First-principles data

[r2SCAN+rVV10] TlBa₆Te₂I₃ (C2/m): d_NN(Tl–Ba) = 3.36 Å, d_NN(Ba–Te) = 3.47 Å, d_NN(Ba–I) = 3.62 Å
[r2SCAN+rVV10] intermetallic Ba₃In₄Bi₄ (Immm): imaginary part of the interband dielectric function at 0.5 eV = 32, imaginary part of the interband dielectric function at 0.75 eV = 29, imaginary part of the interband dielectric function at 1 eV = 26, imaginary part of the interband dielectric function at 1.25 eV = 28, imaginary part of the interband dielectric function at 1.5 eV = 24, imaginary part of the interband dielectric function at 2 eV = 20
[r2SCAN+U] strontium iron platinum oxide Sr₄FePtO₈ (Cmmm): m(Fe) = 3.69 μ_B, m(Pt) = 0.26 μ_B
[HSE06] cubic ZrV₂O₇ (Pa3̄): calculated energy gap = 4.0 eV [experiment: optical gap = 2.05 eV (ceramic, 298 K, UV-vis absorption)]
[r2SCAN] intermetallic Ba₃MgAu₃ (C2/m): Mg-site V_zz = 0.33 ×10²¹ V/m², (V_xx − V_yy)/V_zz at the Mg site = 0.29, Mg NQCC (absolute value) = 1.59 MHz, Mg NQR frequency ν_NQR (highest line) = 0.470 MHz
[r2SCAN] intermetallic YScZn₄ (P6/mmm): imaginary part of the interband dielectric function at 3 eV = 6.6, imaginary part of the interband dielectric function at 5 eV = 9.9
[r2SCAN] manganese copper antimonide MnCuSb₂ (P3̄m1): size of the spin moment per manganese atom with spin-orbit interaction included = 3.66 μ_B
[r2SCAN+U] neodymium iron oxide Nd₃FeO₆ (Cmc2₁): electron effective mass along the c axis = 4.8 m_0, m_e* along a = 7.7 m_0, electron effective mass along the b axis = 8.1 m_0
[r2SCAN] intermetallic Y₄Pd₁₂In (Im3̄m): volume per atom = 18 Å3/atom
[r2SCAN] BaPdCm₂O₅ (P4/mbm): volume per atom = 15 Å3/atom
[r2SCAN] Sc₆C₂ON₂ (C2/m): average Bader volume of Sc = 10.2 Å³, average Bader volume of C = 16.9 Å³, average Bader volume of O = 13.1 Å³, average Bader volume of N = 15.1 Å³
[r2SCAN] GdZnPO (R3̄m): Pugh's ratio B/G = 1.76, longitudinal sound velocity v_L = 5.30 km/s, transverse sound velocity = 3.01 km/s, average sound velocity = 3.35 km/s, Debye temperature (Θ_D) = 389 K, minimum lattice contribution to the thermal conductivity = 0.96 W/m-K
[r2SCAN] CuGa₂SeS₃ (P1): ħω_p = 1.50 eV, root mean square (RMS) electron velocity on the Fermi surface = 1.96 ×10⁵ m/s, resistivity–mean free path product (ρλ) = 48.6 ×10⁻¹⁶ Ω m², plasma frequency along the direction where it is lowest = 1.42 eV, ħω_p (max) = 1.57 eV, ρλ product along the best axis = 44.9 ×10⁻¹⁶ Ω m²
[HSE06] C₄H₄N₄Cl₂ (P2₁/c): calculated energy gap = 2.9 eV
[r2SCAN with spin–orbit coupling] manganese vanadium oxide MnV₂O₅ (Cmcm): Mn orbital magnetic moment (spin quantization axis along c) = -0.003 μ_B, V orbital magnetic moment (spin quantization axis along c) = -0.016 μ_B, Mn orbital moment for magnetization along [1 0.41 0] = -0.006 μ_B, V orbital moment for magnetization along [1 0.41 0] = -0.019 μ_B
[r2SCAN shifted to the HSE06 gap] silver aluminum selenide AgAlSe₂ (P3m1): calculated excess of the optical onset over the energy gap = 0.19 eV, direct absorption onset at α = 10 μm⁻¹ = 2.90 eV, α_direct at λ = 589 nm = 1.4 per μm, theoretical maximum power conversion efficiency of a 0.5 μm thick solar cell from direct absorption = 18.7 %